Calculated properties

Task: estimate the B3LYP-D4/C-PCM result for the first transition state in the aqueous cleavage of the Si-O bond of SiF3-OAs(OH)2 (a cluster model of arsenic-doped oxide) by F⁻ (3 further explicit waters, etchant at 1 mol/L, associative path; at this point: Si-F forms).
Answer: Si–O(leaving group) distance 1.579 Å, modulus of the imaginary frequency ω_i 73 cm-1, incipient Si–F bond length 2.609 Å and angle between the forming bond and the leaving-group bond 83 °

Task: estimate the PBE0-D3(BJ)/SMD//B3LYP-D4 with no outer waters result for the aqueous conversion of [Ge(OH)2(H2O)] (trigonal pyramidal, singlet) to [Ge(OH)2(H2O)2] (seesaw, singlet) (balanced by liquid water) (remark: not checked against measurements).
Answer: standard-state Gibbs free energy change (25 °C) 16.5 kJ mol⁻¹